Calculated properties

Calculations on tetragonal Co2ZrSi2 (cobalt zirconium silicide) (I4/mmm, No. 139) ((110) biaxial strain, ε∥ = -3%, ε⊥ = 0) with DFT (PBE) yield an electronic density of states near the Fermi level (within about 0.2 eV) of 0.499 states/eV per atom, a total energy per atom referenced to zero strain of 38.00 meV per atom and a half-trace of the in-plane stress tensor (compression negative) of -16.13 GPa.
Calculations on RbSn2Sb3O12 (R-3) with HSE06@PBE yield a theoretical Eg of 3.46 eV.
Calculations on trigonal OPtS (P3m1, No. 156) with DFT (LDA) yield a theoretical direct gap Eg,dir of 1.262 eV.
Calculations on hexagonal ordered Sn0.5Ge0.5 (P6_3mc, No. 186) ([0001] axis strained uniaxially by +1.2%) with DFT (PBEsol) (remark: without LO-TO splitting) yield an ω_max(Γ) of 232 cm⁻¹.
With PET-OMat-S (machine-learned potential), we obtain for PbGe (F-43m) (on the lattice of PbSn) a G_Hill of 14.76 GPa, a modulus of elasticity (Hill average) of 32.46 GPa, an elastic stiffness constant C11 of 27.65 GPa, an elastic stiffness constant C12 of 6.42 GPa and an elastic stiffness constant C44 of 18.42 GPa.
Calculations on Fe3NiP4 (Pm) with DFT (LDA) yield a cell volume per atom of 10.9 A^3/atom.
With DFT (PBEsol), we obtain for Si5C3 (Cm) a cell volume per atom of 12.5 A^3/atom.
With DFT (PBEsol), we obtain for tetragonal Hf2O8SiV (P-4m2, No. 115) (at a pressure of 1.5 GPa) a total magnetic moment per atom of 0.08 μ_B/atom.
In the lab, Na3Sb (hexagonal, Na3As type, P63/mmc) shows a band gap of 1.1 eV (n-type). With HSE06@PBE, we obtain for hexagonal Na3Sb (P6_3/mmc, No. 194) ([1-100] axis strained uniaxially by +2%) a theoretical direct gap Eg,dir of 0.990 eV.
With DFT (PBE), we obtain for tetragonal Ta4FeGe3 (tantalum iron germanide) (I4/mcm, No. 140) a formation energy from the elements of -0.27 eV per atom.
With mBJ, we obtain for Sc2GeHfO7 (Cm) (remark: doubtful) a directionally averaged hole effective mass (harmonic mean) of 3.784 m_0.
Calculations on rhombohedral InGaAl2Se6 (indium gallium aluminum selenide) (R3, No. 146) with WC (remark: without LO-TO splitting) yield an ω_max(Γ) of 298 cm⁻¹.